amorphous Ga2O3, O atom (bonded to 3 Ga at 1.82 to 2.00 Å) (the lower in coupling of 2 such), defect-free, quenched sample 7
functional: HSE06 on r2SCAN geometries
remark: such values missed their lab check; a learned potential made the glass
NQCC C_Q for ¹⁷O: 6.06 MHz

amorphous In-Zn oxide (In:Zn = 5:1), O atom (bonded to 4 In; 2.46 Å from the defect) at an O vacancy (charge +2; the missing O was bonded to 3 In; nearest metals In at 2.3 Å, In at 2.5 Å, In at 2.8 Å, In at 3.2 Å and In at 3.2 Å)
functional: LAK on r2SCAN geometries
remark: such values missed their lab check; a learned potential made the glass
NQCC C_Q for ¹⁷O: -2.60 MHz